First-principles data

At the PBE level, BaHfN2 (P4/nmm) shows a net moment of 0.0 μB per atom. At the r²SCAN level, CuTiS2 (P-3m1) shows a net moment of 0.2 μB per atom. At the r²SCAN level, SrCdIn (P63/mmc) shows a net moment of 0.0 μB per atom. At the PBE0 level, BaZr2F10 (P21/c) shows a net moment of 0.0 μB per atom. According to r²SCAN, CsV3Sn4Sb (P6/mmm) has a net moment of 0.0 μB per atom. According to r²SCAN, Sr2MnOsO6 (C2/m) has a net moment of 0.1 μB per atom. At the PBE level, NbPt3 (P63/mmc) shows a net moment of 0.0 μB per atom. According to r²SCAN+D4, (SCl2)(POCl3) (P1) has a net moment of 0.0 μB per atom.